DFT results

Mg2Cd2SeS3 in P1 by DFT (PBEsol) → CBM effective mass 0.17 m_0
Bi1 O1 S2 Sb1 in P4/nmm, #129 by rVV10 → CBM effective mass 0.12 m_0
Al1 Ga1 In2 P3 Sb1 in Cm, #8 by r2SCAN meta-GGA → CBM effective mass 0.13 m_0
francium silver bismuth chloride (Fr2AgBiCl6) in Fm-3m, #225 by DFT (PBEsol) → CBM effective mass 0.37 m_0
potassium thallium selenide (KTlSe3) in Cmc21, #36 by DFT (PBEsol) (remark: doubtful: the gap is so narrow that the bands may be inverted) → CBM effective mass 0.19 m_0
Re1 S1 Se1 in F-43m, #216 by HISS → CBM effective mass 0.43 m_0
Ag1 In5 S4 Se4 in P-42m, #111 by r2SCAN+D3(BJ)-ATM → CBM effective mass 0.16 m_0
SrAl2O4 in Fd-3m by mTASK → CBM effective mass 0.39 m_0
cadmium indium tin oxide (CdIn2SnO6) in R3, #146 by DFT-LDA → CBM effective mass 0.16 m_0
As1 Ba1 H1 in P21/m, #11 by PBEsol+D3 (remark: doubtful: the gap is so narrow that the bands may be inverted) → CBM effective mass 0.36 m_0
Br1 I4 K5 in I4/mmm, #139 by DFT-LDA → CBM effective mass 0.33 m_0
Ca3 Ge1 O8 Si1 Sr1 in C2, #5 by r2SCAN+D3(BJ) → CBM effective mass 0.45 m_0
Rb2LiBi in Cmcm by r2SCAN meta-GGA → CBM effective mass 0.14 m_0
AgCuIn2Se2S2 in P1 by HSE06 hybrid DFT → CBM effective mass 0.12 m_0
NaSr2AsO in P4/mmm by rMS-RPBEl → CBM effective mass 0.24 m_0
indium aluminum sulfide (InAlS3) in Cmc21, #36 by HSE06+D3(BJ) → CBM effective mass 0.34 m_0
CdHg4Se2Te3 in I-4m2 by HISS → CBM effective mass 0.03 m_0
Br1 Cl2 Ga1 Rb1 in P1, #1 by DFT (PBEsol) → CBM effective mass 0.88 m_0
SrCaAuSb in F-43m by DFT (PBEsol) → CBM effective mass 0.13 m_0
silver indium tin oxide (AgInSnO4) in I-4, #82 by r2SCAN+D3(BJ) (remark: doubtful: it relaxed to a cell whose proportions differ from the given one's by over 8%) → CBM effective mass 0.26 m_0
zinc aluminum gallium oxide (Zn2Al3GaO8) in R-3m, #166 by r2SCAN+D4 → CBM effective mass 0.34 m_0
F3 Li1 Na2 O3 W1 in R3, #146 by HSE06 hybrid DFT → CBM effective mass 2.82 m_0
sodium lithium indium iodide (Na2LiInI4) in I4/mmm, #139 by SCAN → CBM effective mass 0.25 m_0
Rb2CaMgSb2 in P-4m2 by r2SCAN meta-GGA → CBM effective mass 0.19 m_0
lithium silver chloride (Li3AgCl4) in R3m, #160 by r2SCAN meta-GGA → CBM effective mass 0.70 m_0
Ca6S5Se in C2/m by LAK (remark: doubtful) → CBM effective mass 0.44 m_0
cesium lanthanum indium sulfide (Cs3LaIn2S6) in Cm, #8 by HSE06 hybrid DFT → CBM effective mass 0.31 m_0
KBeAs in P-6m2 by vdW-DF2 → CBM effective mass 0.24 m_0
ScBiS3 in R3c by r2SCAN meta-GGA → CBM effective mass 0.75 m_0
strontium bismuth oxide (Sr3Bi2O8) in R-3m, #166 by r2SCAN+D3(BJ)-ATM → CBM effective mass 0.33 m_0
Br2 Cd1 F1 Tl1 in P21/m, #11 by rVV10 → CBM effective mass 0.55 m_0
Br1 La1 O4 Sb2 in P4/mmm, #123 by r2SCAN+D3(BJ) → CBM effective mass 0.27 m_0